Cd2MnTe3 (space group P3m1) / HSE06 / calculated least direct gap: 2.01 eV